DFT results

Crystal & Space group & System & Method & Remark & Result & observed \\
\hline
monoclinic Sc₈Co₄SnSb₃ & No. 8 & - & DFT-PBEsol & - & volume 18.5 Å³ per atom & - \\
rhombohedral InAl₆Sb₇ & No. 146 & - & SCAN+rVV10 & doubtful & me* 0.30 m₀ & - \\
Ag3NbS3Se & R3m & - & DFT-PBEsol & - & volume 26.5 Å³ per atom & - \\
orthorhombic FePtNi₄ & No. 65 & +1.5% (100) biaxial strain & DFT-r2SCAN & - & a 3.555 Å; cell length b 10.83 Å; c 3.687 Å; density 11.36 g/cm^3; mean nearest-neighbor separation 2.500 Å; shortest Ni nearest-neighbour distance 2.443 Å & - \\
monoclinic ordered TiS₀.₈Se₁.₂ & No. 8 & ordered, space group Cm, 50% unlike pairs & r²SCAN+D3(BJ) & - & volume 20.8 Å³ per atom & - \\
tetragonal MoRh₆Ga & No. 123 & - & SevenNet-0 (machine-learned potential) & without LO-TO splitting & maximum zone-center phonon frequency (no LO-TO splitting) 216 cm⁻¹ & - \\
tetragonal Mn₂Ga₅ & No. 127 & +3.6% (110) biaxial strain & DFT-r2SCAN & doubtful & E(ε) − E(0) 17.32 meV per atom; average in-plane stress (tensile positive) 3.839 GPa & - \\
orthorhombic Pt₃Ag & No. 25 & - & DFT-HSE06 & - & average DOS within approximately ±0.2 eV of the Fermi level 0.746 states/eV per atom; mean magnitude of the group velocity on the Fermi surface 4.439 10⁵ m/s & - \\
post-perovskite Fe2O3 & Cmcm & +2.4% biaxial strain in the (010) plane, other dimensions held & PBEsol+DMFT & - & calculated energy band gap 3.54 eV & Fe2O3 (hematite, R-3c): band gap = 2.1 eV (n-type) \\
tetragonal Ba₂HfGeO₆ & No. 123 & - & evGW0@PBEsol & - & calculated smallest valence-to-conduction band gap at the same k-point 5.246 eV; median ħω of optical transitions 11.67 eV & - \\
monoclinic NiPd₃Au₃Al & No. 15 & - & DFT-PBEsol & - & volume 14.8 Å³ per atom & - \\
C15 HfW₂ & No. 227 & - & DFT-PBEsol & - & polycrystalline Poisson's ratio ν (Hill average) 0.315; longitudinal sound speed in the polycrystalline material 4.672 km/s; polycrystalline transverse sound velocity 2.427 km/s; θD^el 309.2 K & - \\